Simulation summary

compound, space group, system, theory, remark, surface energy [J/m²], experimental value
HfNTi, Cmmm, "(100) slab, 10.4 Å thick layer", r²SCAN, doubtful: it includes the strain energy of another functional's geometry, 2.2, -
ilmenite cadmium metatitanate, R-3, "(10-11) slab, 17.4 Å thick layer", MACE-MPA-0+D3(BJ) (machine-learned potential), -, 1.3, -
Al6CuRu2, C2/m, "(100) slab, 4.2 Å thick layer", r²SCAN, -, 1.6, -
AlCuNi, I4mm, "(100) slab, 4.4 Å thick layer", PET-OMat-S (machine-learned potential), -, 2.0, -
MoSi6W2, Fmmm, "(110) slab, 5.9 Å thick layer", GGA-PBEsol, -, 2.8, -
CoFe2Ni, Pmmm, "(110) slab, 8.2 Å thick layer", MACE-MPA-0 (machine-learned potential), -, 2.1, -
GeO4Sn, Cmmm, "(010) slab, 6.6 Å thick layer", r²SCAN, doubtful: it includes the strain energy of another functional's geometry, 1.1, -
CrNaSSe, R3m, "(11-20) slab, 7.4 Å thick layer", CHGNet 0.3.0 (machine-learned potential), -, 0.3, -
GeO4Si, I41md, "(110) slab, 4.3 Å thick layer", GGA-PBEsol, -, 1.1, -
NiAs-type MgTe, P63/mmc, "(10-10) surface, 18.3 Å film", MS2, doubtful: it includes the strain energy of another functional's geometry, 0.5, -
Al2N3Ru, Pmmn, "(010) slab, 6.2 Å thick layer", LDA, doubtful: it includes the strain energy of another functional's geometry, 1.6, -
BiPb, Fm-3m, "(001) slab, 9.6 Å thick layer", LDA, doubtful: it includes the strain energy of another functional's geometry, 0.4, -
AlInO3, R3c, "(11-20) slab, 7.7 Å thick layer", SevenNet-l3i5 (machine-learned potential), -, 1.2, -
CSi3, Fmm2, "(100) slab, 5.1 Å thick layer", GGA-PBE, -, 1.4, -
LiI, P63mc, "(10-10) surface, 11.9 Å film", PBE+D3(BJ), -, 0.2, -
MgO2Zn, P3m1, "(11-20) slab, 4.9 Å thick layer", GGA-PBEsol, -, 1.3, -
rutile-type ruthenia, -, "(100) slab, 4.5 Å thick layer", GGA-PBEsol, -, 1.7, -
fluorite-type cobalt disilicide, Fm-3m, "(110) slab, 5.7 Å thick layer", GGA-PBE, -, 1.7, -
As6Ga5In, Cm, "(010) slab, 12.2 Å thick layer", GGA-PBEsol, -, 0.7, -
B2 YRh, Pm-3m, "(110) surface, 7.2 Å film", MACE-MPA-0 (machine-learned potential), -, 1.1, -
MoW2, P-3m1, "(10-10) slab, 7.7 Å thick layer", LDA, doubtful: it includes the strain energy of another functional's geometry, 4.1, -
Hg2SeTe2Zn, I-4m2, "(100) slab, 4.5 Å thick layer", GGA-PBE, -, 0.1, -
Ge6NbTa2, C222, "(001) slab, 13.5 Å thick layer", PET-OMAD-S (machine-learned potential), -, 1.8, -
AsCeS, P4/nmm, "(100) slab, 5.9 Å thick layer", CHGNet 0.3.0 (machine-learned potential), -, 0.7, -
AsGaInSb, R3m, "(11-20) slab, 6.5 Å thick layer", GGA-PBEsol, -, 0.6, -
xenotime yttrium(III) phosphate, -, "(110) slab, 12.2 Å thick layer", r2SCAN+rVV10, -, 1.2, -
molybdenum tetraphosphide, C2/c, "(001) slab, 8.2 Å thick layer", MACE-MPA-0 (machine-learned potential), -, 0.9, -
Ti2Mo2CN3, Imm2, "(100) surface, 5.7 Å film", r²SCAN, doubtful: it includes the strain energy of another functional's geometry, 2.5, -
lithium fluoride, -, "(001) slab, 16.0 Å thick layer", PBE+D3(BJ), doubtful: it includes the strain energy of another functional's geometry, 0.6, LiF (Fm-3m): surface energy 0.34 J/m² (single crystal)
BiZn, Pbca, "(001) slab, 4.1 Å thick layer", GGA-PBEsol, -, 0.3, -
NTaZr, P4/nmm, "(100) slab, 4.6 Å thick layer", GGA-PBEsol, -, 2.3, -
AlN2Nb, R-3m, "(11-20) slab, 8.7 Å thick layer", LDA, doubtful: it includes the strain energy of another functional's geometry, 3.1, -